DFT results

monoclinic HfSeS (No. 10)
functional: r2SCAN+D3(BJ)
remark: doubtful: two programs disagree under rVV10
κl,avg (300 K): 8.799 W/mK
average lattice thermal conductivity of the isotopically pure crystal at 300 K: 8.870 W/mK

tetragonal ordered Ga0.5Al0.5P (No. 115), uniaxial [100] strain of +1.5%
functional: PET-OMat-S (machine-learned potential)
κl,avg (300 K): 44.01 W/mK
κL (⊥ c, 300 K): 48.83 W/mK
lattice thermal conductivity parallel to c (300 K): 34.36 W/mK
average lattice thermal conductivity of the isotopically pure crystal at 300 K: 45.19 W/mK

tetragonal InAl2P3 (No. 119)
functional: PET-OMAD-S (machine-learned potential)
κl,avg (300 K): 27.80 W/mK
κL (⊥ c, 300 K): 32.63 W/mK
average lattice thermal conductivity of the isotopically pure crystal at 300 K: 27.86 W/mK

Mg2ZnO3 (P3m1), at 12 GPa
functional: r²SCAN
κl,avg (300 K): 34.87 W/mK
κL (⊥ c, 300 K): 31.00 W/mK
lattice thermal conductivity parallel to c (300 K): 42.59 W/mK
average lattice thermal conductivity of the isotopically pure crystal at 300 K: 36.59 W/mK